DFT results

Compound, Space group, Case, Method, Remark, Result, experiment
Bi1 Li1 Sr1, Pnma, absolute temperature 300 K, r²SCAN+rVV10, -, lattice thermal conductivity 2.6 W/(m K); isotopically pure lattice thermal conductivity 2.7 W/(m K); lattice thermal conductivity in 100 nm grains 1.9 W/(m K); lattice thermal diffusivity 1.9 mm²/s; isochoric heat capacity 1.37 MJ/(m³ K); heat capacity weighted anharmonic linewidth percent of frequency 2.1, -
Au1 La1 S3 Sr1, Cmcm, mobile holes (h⁺), HSE06+SOC, -, Seebeck coefficient at 300 K (doping 1e+18 per cm³) 551 μV/K; Seebeck coefficient at 300 K (doping 1e+19 per cm³) 357 μV/K; Seebeck coefficient at 300 K (doping 1e+20 per cm³) 187 μV/K; Seebeck coefficient at 300 K (doping 1e+21 per cm³) 71 μV/K, -
half-Heusler YPdBi, -, electrons as charge carriers, r²SCAN+SOC, "The undoped crystal's own electrons and holes change the coefficient by 10 μV/K or more up to 10¹⁹ per cm³ at 300 K, up to 10²⁰ at 600 K and up to 10²⁰ at 900 K, and the second set's often at heavier doping and lower temperature too. Those values, of which some even have their sign reversed, hang on the gap, and on giving electrons and holes the same relaxation time. HSE06 gives these bands a gap of 0.12 eV", highest power factor over relaxation time (300 K) 22 ×10¹⁰ W/(m K² s); highest power factor over relaxation time (600 K) 55 ×10¹⁰ W/(m K² s); highest power factor over relaxation time (900 K) 92 ×10¹⁰ W/(m K² s), -
Ce2O3, Ia-3, -, DFT-HSE06, -, electronic permittivity 3.88; refractive index 1.97; birefringence 0.000; reflectance below the gap 0.107; electronic polarisability 10.3 Å³ per formula unit, Ce2O3 (P-3m1): refractive index = 2.19